First-principles data

CaS₂O₆ (space group R3, no. 146), 2D sheet, 1-layer by r²SCAN+D3(BJ) -> ionization potential 8.55 eV
Cs2BaSn2S4 (space group C2/m), (010) surface, 8.3 Å film by HISS -> calculated smallest direct gap 2.280 eV
Fe₅Ni₃B₄ (space group Amm2, no. 38) by PBEsol -> average DOS within approximately ±0.4 eV of the Fermi level 0.776 states/eV per atom, spin polarization near the Fermi level -14.57 %, maximum site-projected spin moment 1.839 μ_B
Pb₅SnS₅Se (space group P3m1, no. 156), Ag substitutional on Sn (Ag_Sn), 1 of 4 replaced by r²SCAN+rVV10 (remark: doubtful: it includes the strain energy of another functional's geometry) -> substitution energy E_sub 0.66 eV
ordered ScTa₀.₅Nb₀.₅Ge (space group P-4m2, no. 115), (001) slab, t_film = 22.1 Å by v2-sregTM -> work function φ 2.70 eV
Cu2AlInS4 (space group C2) by r2SCAN -> absorption edge at α = 10 μm⁻¹ 2.333 eV, optical reflectance for 589 nm light 25.14 %, refractive index at 589 nm 2.996, optical extinction coefficient at a wavelength of 589 nm 0.198, refractive index at 193 nm 2.186, optical extinction coefficient at a wavelength of 193 nm 1.385
KTlSe₃ (space group Cmc2₁, no. 36), (110) slab, t_film = 18.0 Å by HSE06 -> EA 3.66 eV
Y₃PSe₂ (space group P-3m1, no. 164) by rMS-RPBEl (remark: doubtful: it includes the strain energy of another functional's geometry) -> formation energy per atom -1.80 eV per atom
TaTe₂H (space group R3m, no. 160), neutral Te monovacancy (V_Te) (site 1 of 2), 28 atoms/cell by rVV10 -> calculated widest band gap in the vicinity of the Fermi level 0.369 eV, calculated gap between the highest occupied and lowest unoccupied levels 0.369 eV
Ag2CuAl5 (space group Cmmm) by MS-B86bl -> average DOS within approximately ±0.4 eV of the Fermi level 0.351 states/eV per atom
LaRh₆Sn₄ (space group P-6m2, no. 187) by HSE06 -> bulk modulus B 163 GPa
BaAg2GaGe (space group P4/nmm) by PET-OMAD-S (machine-learned potential) -> formation energy per atom -0.31 eV per atom
Li₄H₁₆As₃PC₄O₁₂ (space group P1, no. 1) by MACE-MPA-0+D3(BJ) (machine-learned potential) -> cell volume per atom 10.8 Å3/atom
Ga4NP2As (space group Pm), S substituting for N, 1 in 4 by HSE06 (remark: doubtful: it includes the strain energy of another functional's geometry) -> substitution energy E_sub -1.24 eV
Ta₂TiSi₂C₅ (space group P3m1, no. 156) by rev-vdW-DF2 -> average DOS within approximately ±0.4 eV of the Fermi level 0.328 states/eV per atom
Sc₃Pd₁₂Sn (space group P4/mmm, no. 123), neutral Pd monovacancy (V_Pd) (site 3 of 5), 32-atom supercell, referenced to the pure elements by PBEsol -> formation enthalpy 2.08 eV